Calculated properties

compound, space group, functional, result, experimental value
half-Heusler LiMgP, -, DFT-r2SCAN, density ρ 1.93 g/cm3; decomposition energy ΔEd (compound minus competing phases) -89 meV per atom; cohesive energy Ec 3.13 eV atom⁻¹, -
NaLuO2, I41/amd, DFT-r2SCAN, density ρ 7.48 g/cm3; decomposition energy ΔEd (compound minus competing phases) 12 meV per atom; cohesive energy Ec 5.80 eV atom⁻¹, -
Cs2RbLiS2, "P21/m, #11", DFT-r2SCAN, density ρ 3.46 g/cm3; decomposition energy ΔEd (compound minus competing phases) 35 meV per atom; cohesive energy Ec 2.87 eV atom⁻¹, -
Mg4Ni2Be, "I4/mmm, #139", r²SCAN+rVV10, density ρ 3.14 g/cm3; cohesive energy Ec 2.91 eV atom⁻¹; total DOS at the Fermi energy 0.597 per eV per atom, -
chromium(III) fluoride, "P42/mnm, #136", r²SCAN+U, density ρ 3.85 g/cm3, "CrF3 (R-3c): density 3.78 g/cm³ (specific gravity, anhydrous)"
Sc2Te4O11, C2/c, DFT-r2SCAN, density ρ 5.65 g/cm3; decomposition energy ΔEd (compound minus competing phases) 24 meV per atom; cohesive energy Ec 4.74 eV atom⁻¹, -
Au3In, "Pmmn, #59", DFT-r2SCAN, density ρ 15.92 g/cm3; decomposition energy ΔEd (compound minus competing phases) 0 meV per atom; cohesive energy Ec 3.31 eV atom⁻¹; total DOS at the Fermi energy 0.31 per eV per atom, -
Cs3Rb3Y2F12, R3, DFT-r2SCAN, density ρ 3.61 g/cm3; cohesive energy Ec 4.70 eV atom⁻¹, -
rubidium tetrafluoroferrate(III), "R3m, #160", DFT-r2SCAN, density ρ 3.99 g/cm3; decomposition energy ΔEd (compound minus competing phases) 38 meV per atom; cohesive energy Ec 4.27 eV atom⁻¹, -
NaAgAs2S4, "P1, #1", DFT-r2SCAN, density ρ 3.78 g/cm3; decomposition energy ΔEd (compound minus competing phases) 15 meV per atom; cohesive energy Ec 3.12 eV atom⁻¹, -
NbIBr3, "C2, #5", r²SCAN+rVV10, density ρ 4.93 g/cm3; cohesive energy Ec 3.45 eV atom⁻¹, -
K4Sb3AsO12, "R-3m, #166", DFT-r2SCAN, density ρ 4.75 g/cm3; decomposition energy ΔEd (compound minus competing phases) 93 meV per atom; cohesive energy Ec 4.08 eV atom⁻¹, -
Na5Co2F12, "P-1, #2", r²SCAN+U, density ρ 3.20 g/cm3; decomposition energy ΔEd (compound minus competing phases) 1 meV per atom, -
Fe2VAl, "I4/mmm, #139", DFT-r2SCAN, density ρ 6.95 g/cm3; decomposition energy ΔEd (compound minus competing phases) 28 meV per atom; cohesive energy Ec 4.63 eV atom⁻¹, -
Lu2CI, "P63/mmc, #194", DFT-r2SCAN, density ρ 9.76 g/cm3; decomposition energy ΔEd (compound minus competing phases) 21 meV per atom; cohesive energy Ec 5.26 eV atom⁻¹; total DOS at the Fermi energy 0.52 per eV per atom, -
ZrTiS6, Pm, vdW-DF-cx, density ρ 3.57 g/cm3; decomposition energy ΔEd (compound minus competing phases) 16 meV per atom, -